Computed values

Formula & System & Functional & Remark & Harmonic wavenumber [cm-1] \\
\hline
α-cristobalite SiO2(101) surface with 4.9 single silanol groups per nm² & band of the Si-O stretch of OH bonded to Ru and Si (one mode per cell) at the reacting site after the step O-Ru(EtCp)* + N2H4 → O-Ru(NHNH2)* + EtCpH (earlier: Ru(EtCp)(dmpd) binds at O-H and loses dmpd as Hdmpd; dmpd = 2,4-dimethylpentadienyl), 1.6 nm² cell & DFT (PBEsol) & such values missed their lab check in r2SCAN+rVV10; the product may have lower forms & 839 \\